Calculated properties

hydroxylated monoclinic ZrO2(-111), with 4.5 bridging OH per nm², MoO2Cl2 adsorbed on a full inhibitor layer of aniline (bound by aniline + OH* → C6H6N* + H2O; 2.3 per nm²), 1.33 nm² cell, gas at 10 Pa; transition-state theory on rev-vdW-DF2//r2SCAN+rVV10 (remark: not checked against measurements; with estimated vibrations); common logarithm of the fraction of sites occupied by the intact molecule at equilibrium at 400 °C, disregarding reactions: -1.4
InGaZnO$_{4}$ (amorphous, low density, 5.24 g/cm³), Zn atom (bonded to 3 O at 1.87 to 1.96 Å), defect-free, melt-quenched sample 3; r2SCAN (remark: such values missed their lab check; a learned potential made the glass); ⁶⁷Zn C_Q: 46.3 MHz; asymmetry parameter of the nuclear quadrupole interaction: 0.45
breakdown of CCC already adsorbed on Si-terminated Mo$_{5}$Si$_{3}$(110) into C2* and adsorbed C; r2SCAN+rVV10//rev-vdW-DF2 (remark: the same calculation in rev-vdW-DF2 missed its lab check; the saddle has no imaginary mode on a rigid slab); forward activation barrier from the adsorbed reactant: 2.02 eV
the second transition state in the aqueous oxidation of the Ge-Si bond of Ge(OSiH3)2(SiH3)-SiH3 (a cluster model of SiGe under its native oxide) by H2O2, 3 further explicit waters, etchant at 1 mol/L, multistep oxidation; at this point: Ge-O forms, O-O breaks and 2 H transfers; ωB97M-V/SMD//B3LYP-D4; Wiberg bond order (WBO) of the germanium–silicon bond to the leaving group: 0.18; IAO charge on the central Ge atom: 0.50 e; net atomic charge of the leaving Si from IAO population analysis: 0.93 e; Wiberg bond order (WBO) of the forming germanium–oxygen bond: 0.07